Computed values

Compound  System  Theory  Remark  Result
Ru at the Σ7 (111) twist grain boundary in fcc Cu  one solute atom per 1.16 nm²  GGA-PBEsol  the same calculation in r2SCAN missed its lab check  energy change on moving the solute from a substitutional site in bulk Cu to the most stable segregation site 0.02 eV
Pt at the coincidence heterointerface of Cu(111) on Si-terminated 3C-SiC(111)  most open Cu site substituted (one solute per 0.72 nm²), 13:9 commensurate cells, misorientation 13.9°, SiC strains -1.4% and -1.4%  r²SCAN  not checked against measurements; an idealized interface, with no sites tried inside the SiC  E<sub>seg</sub> vs. substitutional solute in bulk Cu (E<sub>seg</sub> < 0: segregation favored) -0.26 eV
Ru at the coincidence interface of Cu(111) with Ta-terminated rock-salt TaN(111)  one solute atom per 0.72 nm², matched at 13:9 surface cells, rotated by 13.9°, TaN strained by -2.3% and -2.3%  r²SCAN  not checked against measurements; an idealized interface, with no sites tried inside the TaN; the partner has distorted  energy change on moving the solute from a substitutional site in bulk Cu to the most stable segregation site -0.81 eV
Re at the coincidence interface of Cu(111) with bcc Ta(110)  one solute atom per 0.78 nm², matched at 14:10 surface cells, rotated by 10.2°, Ta strained by 3.1% and -2.7%  RPBE  not checked against measurements; an idealized interface, with no sites tried inside the Ta  energy change on moving the solute from a substitutional site in bulk Cu to the most stable segregation site -1.43 eV
Nb at the Cu(111)/TiN(111) coincidence interface with N-terminated TiN  areal solute density 1/0.66 nm⁻², commensurate 4:3 surface cells, θ = 30°, ε(TiN) = -2.4%, -2.4%  RPBE  not checked against measurements; an idealized interface, with no sites tried inside the TiN; may depend strongly on the coverage; the two sides sheared, so it depends on the coverage  energy change on moving the solute from a substitutional site in bulk Cu to the most stable segregation site -2.53 eV
Zn at the coherent interface of Cu(111) with two sheets of h-BN  substituting on the most compressed Cu site, one solute atom per 0.66 nm², matched at 1:1 surface cells, rotated by 0°, BN strained by 0.7% and 0.7%  r2SCAN+rVV10  not checked against measurements; an idealized interface, with no sites tried inside the BN  E<sub>seg</sub> vs. substitutional solute in bulk Cu (E<sub>seg</sub> < 0: segregation favored) 0.04 eV